Mn2FeNi (space group Cmmm) by DFT-PBEsol (remark: doubtful) → density of electronic states g(E) within roughly 0.4 eV on either side of the Fermi level 1.334 states/eV per atom, spin polarization around the Fermi energy 21.88 %, highest spin magnetic moment among all atomic sites 1.148 μB
Ti₂Ni intermetallic (space group I4/mmm) by EV93 → density of electronic states g(E) within roughly 0.4 eV on either side of the Fermi level 0.890 states/eV per atom
cadmium mercury ruthenium phosphide (CdHgRu₄P₂) (space group C2/m), 2 + 2 superlattice by DFT-r2SCAN → density of electronic states g(E) within roughly 0.4 eV on either side of the Fermi level 0.646 states/eV per atom
Co2 Mn2 Pb1 Sn1 Zr2 (space group P4̄m2), 1 + 1 superlattice by rev-vdW-DF2 (remark: not the ground state) → density of electronic states g(E) within roughly 0.4 eV on either side of the Fermi level 1.185 states/eV per atom, spin polarization around the Fermi energy -51.24 %, highest spin magnetic moment among all atomic sites 2.829 μB